{"formula": "oxygen (O)", "sg": "C2/m, no. 12", "case": "under an applied pressure of 6 GPa", "xc": "r²SCAN", "calculated band gap [eV]": 0.81}
{"formula": "CsScMnCl6", "sg": "P312", "xc": "HSE", "calculated band gap [eV]": 4.69}
{"formula": "ReW8", "sg": "I4/mmm, no. 139", "xc": "HSE", "calculated band gap [eV]": 0.00}
{"formula": "Co7Cr", "sg": "P4/mmm, no. 123", "case": "ε_biax = -1.5% in the (001) plane", "xc": "GGA-PBEsol", "remark": "doubtful", "calculated band gap [eV]": 0.00}
{"formula": "dihafnium sulfide (Hf2S)", "sg": "P6_3/mmc, no. 194", "case": "under +1.5% shear between [0001] and [11-20]", "xc": "HSE", "calculated band gap [eV]": 0.00}
{"formula": "HgMg5S4Se2", "sg": "P3m1, no. 156", "case": "ε_biax = -1.5% in the (11-20) plane", "xc": "B1WC", "calculated band gap [eV]": 2.19}
{"formula": "Ge3PbSiSn", "sg": "Cm, no. 8", "case": "Cm atomic arrangement with 57% mixed pairs", "xc": "WC", "calculated band gap [eV]": 0.00}
{"formula": "C6H4BrNO3", "sg": "P2_1/c, no. 14", "case": "under an applied pressure of 2 GPa", "xc": "PBE0", "calculated band gap [eV]": 2.89}
{"formula": "CGe13Si2", "sg": "P3m1, no. 156", "case": "(0001) plane strained biaxially by +2%, remaining dimensions unchanged", "xc": "r²SCAN", "calculated band gap [eV]": 0.00}
{"formula": "Cs2RbAsF6", "sg": "Fm-3m", "case": "+2.4% biaxial strain in the (110) plane", "xc": "DD-r²SCANH", "calculated band gap [eV]": 7.97}
{"formula": "HgSc2Zr", "sg": "P4/mmm, no. 123", "xc": "BEEF-vdW", "calculated band gap [eV]": 0.00}
{"formula": "C2GeSi7", "sg": "Imm2, no. 44", "case": "under +1.5% shear between [010] and [001]", "xc": "GFN1-xTB (tight binding)", "calculated band gap [eV]": 0.00}